Calculated properties

In$_2$Y$_6$O in P-3m1 / DFT-r2SCAN / shear modulus of elasticity: 41 GPa / Young's modulus: 101 GPa
Al$_2$MgSe$_4$ in R-3m, interstitial Se / the study of a defect in DD-RSH-CAM (with r²SCAN+rVV10's lattice and size correction) / DD-RSH-CAM acceptor transition level of the defect relative to the valence band maximum: 2.05 eV / distance of the deepest charge transition level from the closer band edge, calculated with DD-RSH-CAM: 0.69 eV
LiRh2Sb in Fm-3m / DFT-r2SCAN / shear modulus of elasticity: 59 GPa / Young's modulus: 158 GPa
In$_8$Ag in I4/mmm / DFT-r2SCAN / shear modulus of elasticity: 6 GPa / Young's modulus: 16 GPa
Hf$_2$GeN in P6$_3$/mmc, S interstitial defect / DFT-r2SCAN (remark: with one Ge atom pushed out of its site, with the framework broken) / single-atom sulfur binding energy in the host: -1.11 eV
Ru$_2$TaSc in Fm-3m, (221) face / r²SCAN+rVV10 / surface energy per unit area: 3.06 J m⁻²
Sc$_3$CsTe$_4$ in P-3m1 / DFT-r2SCAN / weighted surface energy of the Wulff shape: 0.40 J m⁻² / Wulff area fraction of the main facet family: 40 % / flatness of the Wulff construction: 1.194 / elongation of the equilibrium crystal habit: 1 / degree of sphericity of the equilibrium crystal habit: 0.89 / ΔE$_f$ (5 nm particle): -1.298 eV/atom
perovskite cesium cadmium fluoride, (210) face / DFT-r2SCAN / surface energy per unit area: 0.56 J m⁻²
Y$_5$Ge$_6$ in Cmmm / DFT-r2SCAN / net magnetic moment μ: 0.00 μ_B/atom
ZnAl2Te4 in I-4 / the study of doping limits (r²SCAN+rVV10, against HSE06's band edges) / E$_{CBM}$ − E$_{pin}$ for n-type doping: 0.58 eV / p-type Fermi level limit above E$_v$: 0.49 eV / larger of the doping-limit offsets E$_C$ − E$_{lim}$(n) and E$_{lim}$(p) − E$_V$: 0.58 eV
RuY$_3$Ge$_3$ in C2/m, (20-1) face / the study of adsorption in HSE06 (starting from r²SCAN's structures) / DFT-HSE06 adsorption energy of atomic oxygen: -1.316 eV
V$_3$ZnO$_7$ in Pnma / r²SCANh / calculated electronic band gap: 2.59 eV